Simulation summary

Formula & Case & Theory & Remark & Result \\
\hline
amorphous silicon oxyfluoride (SiOF) whose F atomic fraction is 7% (represented by Si$_{36}$F$_{8}$O$_{68}$) & one H2 molecule & transition-state theory on rev-vdW-DF2 on r2SCAN+rVV10 geometries & not checked against measurements; the glass is a bond-switching model; uncertain by an order of magnitude or more; a real film may be far more permeable & log10 of the permeability in mol/(m s Pa) (dilute gas, 25 °C, median over 5 cells) -17.7; log10 of the permeability in mol/(m s Pa) (dilute gas, 200 °C, median over 5 cells) -15.8; log10 of the permeability in mol/(m s Pa) (dilute gas, 400 °C, median over 5 cells) -14.8; log10 of the permeability in mol/(m s Pa) (dilute gas, 900 °C, median over 5 cells) -13.7 \\
bare Mo(110) & butanethiol adsorbed, 1.12 nm² cell, gas at 10 Pa & transition-state theory on rev-vdW-DF2//r2SCAN+rVV10 & this method missed its lab check on desorption & log10 of the equilibrium fractional coverage by the intact molecule, ignoring reactions (250 °C) 0.0 \\
nitrogen–rhenium neutral-atom pair in isolation & lowest-energy electronic solution found, classical scattering integral over the repulsive part of the pair potential, N impact on Re at rest, energy as E$_{lab}$ & scalar-relativistic r2SCAN & not checked against measurements & nuclear stopping cross section (at 108 eV) 36.8 eV Å²; nuclear stopping cross section (at 323 eV) 69.7 eV Å²; nuclear stopping cross section (at 1075 eV) 121 eV Å²; nuclear stopping cross section (at 3226 eV) 173 eV Å² \\
amorphous In-Ga-Zn oxide (In:Ga:Zn = 10:1:1) & In atom (neighbours O at 2.08, 2.12, 2.15, 2.18 and 2.33 Å; nearest metal Zn at 3.05 Å), defect-free, quenched sample 1 & r2SCAN ΔSCF & not checked against measurements; a learned potential made the glass & core-level In 3d binding-energy shift (relative to its element's mean in the defect-free film) 0.32 eV \\
Al (aluminium) & interstitial nitrogen (N$_\text{i}$), in the lowest-energy configuration along its migration path & PBEsol & this method missed its lab check & isotropic principal value of the elastic dipole (positive if it expands the crystal) 5.2 eV \\
wurtzite Al0.67Sc0.33N with Ga on 8.33% of the cation sites & (0001) film at -1% biaxial strain, one quasi-random Al28Sc16Ga4N48 cell & r2SCAN & not checked against measurements & static permittivity perpendicular to c (at fixed strain) 9.50; static permittivity along c (at fixed strain) 12.32 \\
Si substituting for Mo at the asymmetric 60° grain boundary (-9 3 4)/(-5 -1 20) in C11b MoSi2 & minimum-energy configuration among those tested, 6.63 antisite atoms/nm² & RPBE & not checked against measurements; a lower structure may exist & segregation energy from a substitutional site in bulk MoSi2 (negative if bound) (mean per antisite atom) -2.83 eV \\
zinc and silicon co-doped zinc blende GaN, 25 at.% Zn and 25 at.% Si on the cation sublattice & zero stress, one Ga$_{24}$Zn$_{12}$Si$_{12}$N$_{48}$ special quasirandom structure (SQS) & r2SCAN+rVV10 & - & effective coordination number of Ga 3.9; mean bond length of Ga 1.934 Å; effective coordination number of Si 3.9; mean bond length of Si 1.765 Å; effective coordination number of Zn 3.9; mean bond length of Zn 1.999 Å \\
reaction [Co(H$_{2}$O)$_{6}$]²⁺ + N$_{2}$H$_{4}$ ⇌ [Co(N$_{2}$H$_{4}$)(H$_{2}$O)$_{5}$]²⁺ + H$_{2}$O in aqueous solution & ligand, in any protonation state: hydrazine & ωB97M-V/SMD//B3LYP-D4 with 12 explicit outer waters & this method missed its lab check; the method's mean absolute error on like measurements is 1.8 log units & log10 of the binding constant at 25 °C 2.9; standard Gibbs energy of reaction at 25 °C -16.4 kJ/mol \\
a-InGaO (In:Ga = 1:1) & In atom (bonded to 6 O at 2.10 to 2.32 Å), defect-free quenched configuration #2 & LAK on r2SCAN geometries & such values missed their lab check, which had only other elements; a learned potential made the glass & quadrupole coupling C_Q of ¹¹⁵In 172 MHz \\
clean silicon (001) 2×1 surface with one carbon atom in the nearest like top-layer site not bonded to the site & reaction AsH3(g) → AsH2* + H* (dissociative adsorption) at the two atoms of one dimer (bare Si and bare Si), 2.36 nm² surface cell & r2SCAN+rVV10 & this method missed its lab check on barriers & activation barrier (from the adsorbed state) 0.60 eV; transition-state energy (relative to the separated reactants) -0.39 eV; reverse barrier 2.16 eV \\
ruthenium substituted for silicon at the (110) twin boundary in MnP-structured NiSi & solute concentration per unit boundary area: 1.47 nm⁻² & r2SCAN & not checked against measurements & segregation energy from the same sort of site in bulk NiSi (negative if bound) (most stable site) -1.20 eV \\